Computed values

## thermal ALD of Ir on Ir(100) using CpIr(C2H4)2 and N2H4, doses: 10 Pa for 2 s then 100 Pa for 10 s, with 5 s purges
a mean-field microkinetic model on r2SCAN+rVV10//rev-vdW-DF2 (worse than guessing on published processes) results
remark: this model missed its lab check; the model has no sink for the precursor's carbon, so any that stays limits growth; no growth of Ir, with solid C favoured; that may be false, as this functional puts deposition too far uphill
net per-cycle Ir growth at 100 °C: 0.00 atoms/nm²
net per-cycle Ir growth at 200 °C: 0.00 atoms/nm²
net per-cycle Ir growth at 300 °C: 0.036 atoms/nm²